According to HSE06, a CuPt2(001) slab [Cmcm] (9.7 Å thick layer) has a density of states within about 0.2 eV of the Fermi level of 0.522 states/eV per atom. According to N12, a (0001) thin film of Zn6CuZr2 (thickness ≈ 11 Å, indices referred to the ordered cell, Ag substituted for the outermost Zn) has a density of states within about 0.2 eV of the Fermi level of 0.662 states/eV per atom. According to PBEsol, NbRu3Ge2 [P4/mmm] has a density of states within about 0.2 eV of the Fermi level of 0.558 states/eV per atom. According to HSE06, a CuNi(10-11) slab [R-3m] (6.4 Å thick layer) has a density of states within about 0.2 eV of the Fermi level of 0.259 states/eV per atom, a spin polarisation near the Fermi level of -3.67 % and a largest spin moment on one atom of 0.993 μB. According to N12, an Al2AgAu2Mg(11-20) slab [P-3m1] (9.0 Å thick layer) (remark: doubtful) has a density of states within about 0.2 eV of the Fermi level of 0.385 states/eV per atom. According to HSE06, a GaY3Si3(100) slab [Imm2] (9.7 Å thick layer) has a density of states within about 0.2 eV of the Fermi level of 0.498 states/eV per atom. At the LDA level, Sn2In6Mg [P-3m1] (remark: doubtful) shows a density of states within about 0.2 eV of the Fermi level of 0.390 states/eV per atom. At the PBEsol level, an Al4CuPt(001) slab [C2/m] (21.1 Å thick layer) shows a density of states within about 0.2 eV of the Fermi level of 0.372 states/eV per atom.